{"compound": "TiHfNiAu", "space_group": "P4mm", "method": "GGA-PBEsol", "electron-phonon resistivity at 300 K [μΩ cm]": 18.2}
{"compound": "Mn4Fe2AlPb", "space_group": "I4/mmm", "method": "mBEEF", "remark": "doubtful", "cell volume per atom [Å^3/atom]": 14.5}
{"compound": "ordered Al1.5In0.5SiS", "space_group": "C2", "method": "GGA-PBEsol", "average high-frequency dielectric constant": 10.70, "n_avg (long-wavelength limit, mean over directions)": 3.271}
{"compound": "ZrSSe", "space_group": "R-3m", "system": "in the unit cell of PtSSe", "method": "r²SCAN", "average DOS within approximately ±0.2 eV of the Fermi level [states/eV per atom]": 0.075}
{"compound": "PbSbO2I", "space_group": "Cmcm", "method": "r²SCAN", "cell volume per atom [Å^3/atom]": 22.2}
{"compound": "hexagonal diamond Si", "space_group": "P63/mmc", "system": "-1.5% biaxial strain in the (0001) plane", "expt.": "unstrained Si (Fd-3m): thermal conductivity 157 W/(m K) (intrinsic, pure); unstrained Si (diamond cubic, Fd-3m): thermal conductivity 150 W/(m K) (300 K); unstrained Si (diamond, Fd-3m): thermal conductivity 1.5 W/(cm K), or 150 W/(m K)", "method": "PET-OMat-S (machine-learned potential)", "lowest optical phonon frequency at Γ (imaginary shown as negative) [cm-1]": 104.1, "κ_l,avg (300 K) [W m-1 K-1]": 112.1, "phonon thermal conductivity κ_ph in the plane normal to c at 300 K [W m-1 K-1]": 116.8, "lattice thermal conductivity in the c direction at 300 K [W m-1 K-1]": 102.9, "Tr(κ_L)/3 at 300 K with zero isotopic mass variance [W m-1 K-1]": 118.2}
{"compound": "CuHg2BS4", "space_group": "I-4", "method": "BEEF-vdW", "cell volume per atom [Å^3/atom]": 20.2}
{"compound": "TiSnO4", "space_group": "I-4m2", "method": "DFT-LDA", "heat of formation [eV per atom]": -2.64}
{"compound": "rock-salt CdS", "space_group": "Fm-3m", "system": "+1% biaxial strain in the (111) plane", "method": "r²SCAN", "strain energy per atom [meV per atom]": 1.434, "average in-plane stress (tensile positive) [GPa]": 1.352}
{"compound": "RbScC2S5O", "space_group": "P1", "method": "r²SCAN", "cell volume per atom [Å^3/atom]": 22.4}
{"compound": "BeZnCd2SeTe3", "space_group": "Amm2", "method": "MACE-MPA-0+D3(BJ) (machine-learned potential)", "aggregate shear-wave velocity V_S [km/s]": 1.775, "θ_D from the mean sound velocity [K]": 195.0}
{"compound": "Zn5SSe2Te2", "space_group": "I4mm", "method": "HSE", "remark": "doubtful: it includes the strain energy of another functional's geometry", "heat of formation [eV per atom]": -0.46}